Computed values

alpha-quartz SiO2, Hf–H defect pair (Hf_Si–H_i), net spin moment: 1 μB for charge 0, 0 μB for charge -1, metastable defect configuration for charge -1 by r2SCAN (remark: one charge is never the lowest (negative U); this method missed its lab check) → acceptor level (0/1-) above Ev 3.61 eV, acceptor level (0/1-) below Ec 2.99 eV
β-Si3N4 (P63/m), interstitial O next to interstitial O, in its lowest form at each charge by r2SCAN (remark: not checked against measurements) → acceptor level (0/1-) above Ev 1.33 eV, pressure coefficient of the (0/-1) transition level relative to the valence band maximum -5 meV/GPa, pressure coefficient of EC − ε(0/-1) 20 meV/GPa